First-principles data

We ran r2SCAN on monoclinic CuZr₂Si₂ (C2/m) and found that its energy of formation is -0.81 eV per atom.
When orthorhombic Ti₂CaO₄ (Cmcm) is calculated with PBEsol, the energy of formation is -3.07 eV per atom.
When orthorhombic Ge₃Se₄ (I222) is calculated with r²SCAN+rVV10, the energy of formation is -0.14 eV per atom.
We ran r²SCAN+U on triclinic Ti₂Mn₃Li₅O₁₀ (P1̄) and found that its energy of formation is -2.51 eV per atom.
When tetragonal InCuPt₂ (P4/mmm) is calculated with r2SCAN, the energy of formation is -0.43 eV per atom.
When tetragonal In₂CuPS₂ (I4̄m2) is calculated with r2SCAN, the energy of formation is -0.54 eV per atom.
When monoclinic SrBaSiO₄ (P2₁/m) is calculated with r²SCAN+rVV10, the energy of formation is -3.29 eV per atom.
When orthorhombic Co₃Mn₅ (Cmmm) is calculated with r2SCAN, the energy of formation is -0.16 eV per atom.